First-principles data

Ga2O3 [C2/m], cleavage through a sheet of interstitial H in the (100) plane, β-gallia-type structure, axes b < c < a, β = 104°, 11.29 H per nm² or 2 per primitive cell of the plane, neutral cell, cut between atomic planes 1.83 Å apart, with O outermost on both sides | r2SCAN+rVV10 on r2SCAN geometries (remark: not checked against measurements; the guests' form in the crystal is probably only metastable) | change in the rigid work of separation per H atom (from the pure crystal's) -0.36 eV | peak traction (in rigid separation, estimated at r2SCAN's peak opening) 11.2 GPa | relative change in the peak traction (from the pure crystal's, estimated at r2SCAN's peak opening) -36.2 %